Simulation summary

We ran r2SCAN+rVV10//rev-vdW-DF2 on an adlayer of iPr-amd on Si-terminated CoSi2(111) (1.49 nm² cell, iPr-amd: N,N'-diisopropylacetamidinate) (remark: not checked against measurements) and found that its average formation energy per adsorbate at a coverage of 0.7 nm⁻², relative to gas-phase CH4, NH3 and H2 is 5.83 eV, its average formation energy per adsorbate at a coverage of 1.3 nm⁻², relative to gas-phase CH4, NH3 and H2 is 5.99 eV, its average formation energy per adsorbate at a coverage of 2.0 nm⁻², relative to gas-phase CH4, NH3 and H2 is 6.51 eV and its average formation energy per adsorbate at a coverage of 2.7 nm⁻², relative to gas-phase CH4, NH3 and H2 is 7.23 eV.

When a capacitor at V = 0 (film: wurtzite Al0.67Sc0.33N (0001), both electrodes: TiN (111) with Ti termination) (film thickness 8 cation planes, less abundant cation ordered in zigzag chains, rock-salt-structured TiN strained in-plane to match the film, atomically sharp interfaces, single-domain state) is calculated with TASK on r2SCAN+rVV10 geometries (remark: the same calculation in r2SCAN+rVV10 missed its lab check; the electrode is strained by up to 5.6%; includes any change in the interface's bonding), the n-type SBH difference between polarization states (away from minus toward the electrode) is -1.12 eV.

We ran HSE06 on r2SCAN geometries on an In atom (neighbours O at 2.11, 2.13, 2.15, 2.21 and 2.30 Å; nearest metal Ga at 3.04 Å; 2.28 Å from the defect) at an O vacancy (charge +1; the missing O was bonded to 2 In and 2 Zn; nearest metals In at 2.1 Å, Zn at 2.2 Å, In at 2.3 Å, Zn at 2.5 Å and Zn at 3.5 Å) in amorphous multicomponent oxide with In, Ga and Zn cations in a mole ratio of 2:1:1 (remark: a learned potential made the glass; it may ionize in a larger cell; this form is never the stable one in HSE06) and found that its atomic s spin population ρs in the PAW sphere is 0.029 electrons, its l = 1 projected spin population in the atom's PAW augmentation sphere is 0.016 electrons and its on-site d spin population (PAW sphere) is 0.006 electrons.

When an In atom (bonded to 5 O; to 4 O without the defect; 2.76 Å from the defect) at interstitial H (charge -1; as a hydroxyl; nearest metals In at 2.4 Å, In at 2.5 Å, In at 2.8 Å, In at 2.9 Å and In at 2.9 Å) in amorphous multicomponent oxide with In, Ga and Zn cations in a mole ratio of 4:1:1 is calculated with LAK on r2SCAN geometries (remark: such values missed their lab check, which had only other elements; a learned potential made the glass; it may ionize in a larger cell; metals trap two of the electrons, and in HSE06 such forms are almost never as stable as charge +1; includes a lasting rearrangement of the glass), the ¹¹⁵In quadrupole coupling C_Q (eQV_zz/h) is -126 MHz.

We ran HSE06 ΔSCF on r2SCAN+rVV10 geometries on an Ir atom (in C10H14IrO4; bonded to 3 O, and to 3 O of the surface) of the adsorbed product of the step O-H* + Ir(acac)3 → O-Ir(acac)2* + Hacac on hydroxyl-terminated α-Al2O3(0001) at a bridging OH coverage of 15.3 nm⁻² (areal coverage of 0.73 per square nanometer) (remark: not checked against measurements; the product may have lower forms; less sure for a transition metal in a compound) and found that its core-level Ir 4f7/2 binding-energy shift (relative to Ir bonded to 6 O in gaseous Ir(acac)3) is -0.68 eV.

We ran HSE on La_Zr in ordered Hf0.5Zr0.5O2 [Pc] (polar orthorhombic phase, Hf and Zr in alternate (001) planes, charge +1, spin 1, about C1 symmetry, nucleus: Zr with 7 O at 2.02 to 2.28 Å, 6.76 Å from the atom with the most spin) (remark: a lower, rearranged state exists; the defect's images may have set the spin's place; the isotropic part lacks core polarization) and found that its axial hyperfine parameter b of ⁹¹Zr (defined by A∥ = a + 2b) is -0.41 MHz.

We ran r2SCAN on r2SCAN+rVV10 geometries on intact adsorbed EtSH on adsorbate-free β-Si3N4(0001) (areal coverage of 0.67 per square nanometer) (remark: the surface is metastable, as it has a lower form; at best metastable, as a reacted form is lower) and found that its change in vacuum level on adsorption (after minus before) is -0.86 eV.

When the (O_i–N_Si) defect complex in Si (elemental silicon) (charge 0, spin 1/2, about C1 symmetry, nucleus: Si with 4 Si at 2.35 to 2.36 Å, 3.72 Å from the atom with the most spin) is calculated with r2SCAN on HSE06 geometries (remark: the isotropic part lacks core polarization), the ²⁹Si isotropic hf coupling (Axx + Ayy + Azz)/3 is -35.2 MHz and the ²⁹Si dipolar hyperfine coupling T (A∥ = a_iso + 2T) is -4.14 MHz.